Calculated properties

| Crystal | Space group | System | experiment | Theory | Remark | Result |
|---|---|---|---|---|---|---|
| Al₂GaAs₃(112̄0) | P3m1 | t_film = 10.0 Å | - | HSE06@PBE | - | CBM depth below vacuum 4.2 eV |
| In2GaAs2Sb | P3m1 | - | - | PBE+D4 | - | density of states N(E) averaged over approximately E_F ± 0.2 eV 0.068 states/eV per atom |
| Bi₅SbTe₉ | - | atomically thin sheet | - | DFT (r2SCAN) | - | valence band maximum below the vacuum level 5.5 eV |
| CuSi₂P₃ | P3m1 | selenium on the phosphorus site (next to 4 Si), sublattice concentration 1/12 | - | PBE+D3 | doubtful: it includes the strain energy of another functional's geometry | energy of substitution 1.1 eV |
| Ti₂BiNaO₆ | R3 | - | Na0.5Bi0.5TiO3 (alloy, R3c): optical gap 3.03 eV (ceramic, direct-gap Tauc extrapolation, UV-visible Tauc plot) | HSEsol | - | calculated maximum bandgap in the neighbourhood of the Fermi energy 3.994 eV; calculated HOMO-LUMO gap 3.994 eV |
| In3GaTeSe3 | P3m1 | Ge substituting for Ga (site 2 of 2), 16.7% Ge | - | PBE+D3(BJ) | doubtful | total magnetization of the cell 0.251 Bohr magnetons; maximum spin magnetic moment on a single atom 0.041 Bohr magnetons |
| Te(001) | Pm3̄m | t_film = 19.2 Å | - | DFT (r2SCAN) | - | density of states N(E) averaged over approximately E_F ± 0.2 eV 0.594 states/eV per atom |
| MoWTaP₃ | Amm2 | carbon on the phosphorus site (next to 4 Mo and 2 W), 16.7% C substitution | - | DFT (LDA) | - | density of states N(E) averaged over approximately E_F ± 0.4 eV 0.384 states/eV per atom |
| In₇PAs₆ | R3 | neutral phosphorus-on-indium antisite (site 2 of 3), simulation box of 28 atoms | - | hybrid DFT (HSE06) | - | calculated maximum bandgap in the neighbourhood of the Fermi energy 0.262 eV; calculated HOMO-LUMO gap 0.262 eV |
| hcp Re | P63/mmc | neutral H interstitial, 48-atom cell | - | r2SCAN+rVV10 | - | density of states N(E) averaged over approximately E_F ± 0.4 eV 0.725 states/eV per atom |
| Pt₂FeMo(110) | P4/mmm | t_film = 7.7 Å | - | DFT (PBEsol) | - | mean distance to the closest neighbouring atom 2.589 Å; slab thickness d between the centres of the outermost atoms 5.638 Å; closest atom–atom distance 2.543 Å |
| GaAl2AsSb2 | P3m1 | Te substituting for Sb (next to 1 Al and 3 Ga), 1 in 8 | - | PBE+D3(BJ) | - | calculated maximum bandgap in the neighbourhood of the Fermi energy 0.259 eV; calculated HOMO-LUMO gap 0.000 eV |